{"formula": "Cd2HgS3", "sg": "Imm2", "xc": "GGA-PBEsol", "onset of strong absorption (10 per μm) [eV]": 2.173, "reflectance at 589 nm [%]": 24.52, "refractive index at 589 nm": 2.888, "extinction coefficient at 589 nm": 0.434, "refractive index at 193 nm": 2.020, "extinction coefficient at 193 nm": 1.528}
{"formula": "SrGaNbO5", "sg": "C2/c", "xc": "HSE06 hybrid DFT", "onset of strong absorption (10 per μm) [eV]": 5.369, "reflectance at 589 nm [%]": 10.44, "refractive index at 589 nm": 1.954, "extinction coefficient at 589 nm": 0.000, "refractive index at 193 nm": 2.040, "extinction coefficient at 193 nm": 1.087}
{"formula": "Zn2GeO4", "sg": "I-42d", "xc": "DD-PBE0", "onset of strong absorption (10 per μm) [eV]": 5.113, "reflectance at 589 nm [%]": 7.569, "refractive index at 589 nm": 1.759, "extinction coefficient at 589 nm": 0.000, "refractive index at 193 nm": 1.899, "extinction coefficient at 193 nm": 0.266, "measured": "Zn2GeO4 (R-3): refractive index = 1.802 (at 589 nm, greatest principal value)"}
{"formula": "Sr3Ta2O8", "sg": "R-3m", "xc": "evGW0@r²SCAN", "onset of strong absorption (10 per μm) [eV]": 7.264, "reflectance at 589 nm [%]": 8.885, "refractive index at 589 nm": 1.849, "extinction coefficient at 589 nm": 0.000, "refractive index at 193 nm": 2.277, "extinction coefficient at 193 nm": 0.017}